| Crystal | Space group | Case | Method | Remark | Result |
|---|---|---|---|---|---|
| H/Rh(100) with 20.9 H atoms nm⁻² adsorbed on the originally clean surface | - | 1.15 nm² surface cell | r²SCAN+rVV10 | its electronic state is in doubt; r2SCAN+rVV10's magnetism here may be an artefact | mean Bader charge of added H bonded to 2 Rh -0.09 e; mean H-Rh bond distance for added H coordinated to 2 Rh 1.728 Å |
| rutile tin dioxide | - | Nb$_{\mathrm{Sn}}$, ground-state configuration in each charge state | hybrid DFT (HSE06) | not checked against measurements | change in defect formation energy at -1.5% volumetric strain under hydrostatic deformation, charge state +1, Fermi level at the VBM -48 meV; change in defect formation energy at +1.5% volumetric strain under hydrostatic deformation, charge state +1, Fermi level at the VBM 47 meV; change in defect formation energy at -2% biaxial strain in the (001) plane for charge state +1, with the Fermi level at the VBM -73 meV; change in defect formation energy at +2% biaxial strain in the (001) plane for charge state +1, with the Fermi level at the VBM 48 meV; ΔE$_f$ (q = +1, E$_F$ = E$_{VBM}$) at -1% strain under uniaxial stress along [100] -9 meV; ΔE$_f$ (q = +1, E$_F$ = E$_{VBM}$) at +1% strain under uniaxial stress along [100] 4 meV |
| cubic gallium arsenide | - | Zr$_{\mathrm{Ga}}$, neutral charge state, 1 unpaired electron, defect concentration 1 × 10²⁰ cm⁻³ | r²SCAN + T-matrix and Boltzmann transport | this method missed its lab check; leaves out scattering by the defect's spin or reorientation | average inverse relaxation time for phonon-defect scattering at 0.5 THz 90 ns⁻¹; average inverse relaxation time for phonon-defect scattering at 1 THz 57 ns⁻¹; average inverse relaxation time for phonon-defect scattering at 1.5 THz 81 ns⁻¹; average inverse relaxation time for phonon-defect scattering at 2 THz 100 ns⁻¹; average inverse relaxation time for phonon-defect scattering at 3 THz 53 ns⁻¹; average inverse relaxation time for phonon-defect scattering at 4 THz 5.2 ns⁻¹ |
| V_O near an interface of HfO$_2$/SiO$_2$/Si(001) | - | in amorphous HfO$_2$, 4.6 Å away from interface 3, which is the second interface between SiO$_2$ and HfO$_2$, with 3 bonds to Hf | HISS | one site in one model; a metastable level in HSE06; includes a wider rearrangement of the stack; not converged with the cell's size; a lower structure may be missing; the same calculation in HSE06 missed its lab check | thermodynamic charge-state transition energy (+2/+1) from the top of the silicon valence band 1.40 eV |
| non-polar orthorhombic (Pbcn) HfO2 with uncompensated vacancies on 1.56% of the O sites | - | clamped to the polar phase's (001) plane at 0% biaxial strain, in its own lowest orientation, Hf32O63 cell | r²SCAN+rVV10 | not checked against measurements | ΔE relative to the polar Pca2_1 film 99.2 meV per formula unit |
| surface dissociation step CHC* + * → C2* + H* on Si/Ti-terminated Ti$_5$Si$_3$(0001) | - | - | harmonic transition-state theory on optB88-vdW//rev-vdW-DF2 | the same calculation in rev-vdW-DF2 missed its lab check on barriers; the program warned about an electronic state; an adsorbed atom has sunk below the surface | log10 of the reverse rate coefficient in s⁻¹ per surface site at 300 °C, for unit coverages of the reacting species -10.4 |
| wurtzite beryllium oxide | - | migration of the Au interstitial, path: the lowest for long-range travel within one plane, charge +1 | hybrid DFT (HSE06) | not checked against measurements | migration barrier 1.13 eV |
| HI on Al-terminated Al$_3$Ti(110) with 6.4 I atoms per nm² preadsorbed | - | surface cell area 1.4 nm² | r²SCAN+rVV10//rev-vdW-DF2 | the same calculation in rev-vdW-DF2 missed its lab check on clean surfaces; the layer has a lower arrangement that the search missed | E$_{ads}$ (negative if bound) -0.30 eV |
| the reaction Ir(hfac)(CO)* → Ir(CO)* + hfac* on Ir(100) | - | hfac: hexafluoroacetylacetonate | rev-vdW-DF2 | the barrier may be too low, as DFT didn't follow the whole path | breaking Ir-O bond distance at the TS 3.05 Å; imaginary frequency of the transition state (magnitude, rigid slab) 53 cm-1; Bader charge on the adsorbate in the transition state (net) -1.06 e; ZPE correction to the forward barrier -0.02 eV |
| GaSb:Ge (F-43m, N_Ge = 2.7×10²⁰ cm⁻³, 1.56% of Sb sites) | - | neutral dopant repeated periodically, cell clamped at the dopant-free r2SCAN+rVV10 lattice, SO coupling ignored | LAK on r²SCAN geometries | not checked against measurements | rigid-band E$_V$ − E$_F$ of the undoped host at the same hole density 0.164 eV; D(E$_F$) for rigid bands of the pure host at matched hole density 2.6e+21 per eV per cm³ |
| Ti$_2$CN | I4$_1$/amd | O$_{\mathrm{i}}$, host N forced off its site and replaced there by O, exposed to 1 bar O$_2$ gas, compound formation suppressed | r²SCAN+rVV10 on rescaled r²SCAN geometries | not checked against measurements; the lowest interstitial has a host atom off its site, which may take a high barrier to reach; in the undisturbed crystal it would dissolve less, bind to vacancies much more strongly and perhaps move faster | common logarithm of the equilibrium O-to-host atom ratio in solid solution at 100 °C -13.5; common logarithm of the equilibrium O-to-host atom ratio in solid solution at 400 °C -9.4; common logarithm of the equilibrium O-to-host atom ratio in solid solution at 800 °C -7.4 |
| aqueous oxidation of the Ge-H bond of Ge(SiH$_3$)$_3$-H (a SiGe cluster model) by H$_2$O$_2$ with NH$_3$ | - | +3 explicit H2O, [preassociated etchant] = 1 M, one-step oxidation | PBE0-D3(BJ)/SMD//B3LYP-D4 | this method missed its lab check; B3LYP-D4 and ωB97M-V disagree, so the saddle may be misplaced; ωB97M-V's barriers for Ge and SiGe are far above those from measured etch rates | free energy of activation ΔG$_{act}$ (25 °C, max. rise from reactants or any prior minimum) 122.9 kJ mol⁻¹; log10 of the pseudo-first-order Eyring rate constant per bond in s⁻¹ at 25 °C and 1 mol/L preassociated etchant -8.7 |